Calculated properties

reaction WOF4(g) + 2/3 CH3CH2OH(g) → W(s) + 1/3 CO2(g) + CO(g) + 4 HF(g); ωB97M-V with measured sublimation enthalpies (remark: this method missed its lab check); Δ<sub>r</sub>H(298 K) 2.95 eV
reaction 1/2 [Cu(iPr-amd)]2(g) + 1/2 [Al(N(CH3)2)3]2(g) + 1/2 H2(g) → Cu(s) + Al(N(CH3)2)2(iPr-amd)(g) + HN(CH3)2(g), iPr-amd: N,N'-diisopropylacetamidinate; ωB97M-V with measured sublimation enthalpies (remark: this method missed its lab check); Δ<sub>r</sub>H(298 K) -0.61 eV
the reaction ScCp3(g) + 5/4 SiH3Cl(g) → ScSi(s) + 3 CpH(g) + 1/4 SiHCl3(g) + 1/2 HCl(g); ωB97M-V with measured sublimation enthalpies and rev-vdW-DF2's formation energy of the solid (remark: this method missed its lab check); Δ<sub>r</sub>H(298 K) 1.78 eV
reaction Ni(acac)2(g) + 8 O2(g) → Ni(s) + 10 CO2(g) + 7 H2(g), acac: acetylacetonate; ωB97M(2) with measured sublimation enthalpies (remark: the same calculation in ωB97M-V missed its lab check); Δ<sub>r</sub>H(298 K) -32.04 eV
reaction Co(acac)2(g) → Co(s) + 3 C2H4(g) + 4 CO(g) + H2(g), acac: acetylacetonate; ωB97M-V with measured sublimation enthalpies (remark: this method missed its lab check); Δ<sub>r</sub>H(298 K) 5.04 eV